Computed values

DFT (r2SCAN) predicts that Rh₂Pt [Immm] has a field gradient's asymmetry (Rh) of 0.09, a field gradient Vzz (Pt) of -1.57 ×10²¹ V/m² and a field gradient's asymmetry (Pt) of 0.40.
DFT (r2SCAN) gives TaMnNiPt [Pmmm] a field gradient's asymmetry (Ta) of 0.72.
DFT (r2SCAN) predicts that LaPtCuGe₂ [I4̄m2] has a field gradient's asymmetry (Ge) of 0.14.
DFT (r2SCAN) gives BaCaAu₂P₂ [P3̄m1] a field gradient's asymmetry (Au) of 0.00, a quadrupole coupling size (Au) of 704 MHz and a highest NQR line (Au) of 352 MHz.
DFT (r2SCAN) gives PdPtCu₂ [P4/mmm] a field gradient's asymmetry (Cu) of 0.10.
r2SCAN+U predicts that MnRhTeO₆ [P3̄1c] has a field gradient's asymmetry (Mn) of 0.00.
DFT (r2SCAN) predicts that MnNi2Pt8 [C2/m] has a field gradient's asymmetry (Ni) of 0.19.
DFT (r2SCAN) predicts that SrLa2Rh [P63/mmc] has a field gradient's asymmetry (Rh) of 0.00.
DFT (r2SCAN) predicts that Au2GeP2 [C2/m] has a field gradient's asymmetry (Ge) of 0.05.
DFT (r2SCAN) predicts that Fe₂Rh₃Ir₃ [Pmmm] has a field gradient's asymmetry (Fe) of 0.00.
DFT (r2SCAN) gives Ag₆IrF₁₂ [R3̄] a field gradient's asymmetry (Ag) of 0.32, a field gradient Vzz (Ir) of 13.4 ×10²¹ V/m², a field gradient's asymmetry (Ir) of 0.00, a quadrupole coupling size (Ir) of 265 MHz and a highest NQR line (Ir) of 133 MHz.
DFT (r2SCAN) gives LaMnIrGe2 [I-4m2] a field gradient's asymmetry (Mn) of 0.39.